{"compound": "H added to a regular Si-Si bond near the interface of SiO₂ on Si-strained Si₀.₅Ge₀.₅(001)", "system": "d_int = 1.6 Å (in Si₀.₅Ge₀.₅, from interface #1)", "method": "DFT-r2SCAN", "remark": "one site in one model; its depth differs with its charge; the same calculation in HSE06 missed its lab check", "transition level above valence band of Si0.5Ge0.5 (+1/-1) [eV]": 0.13}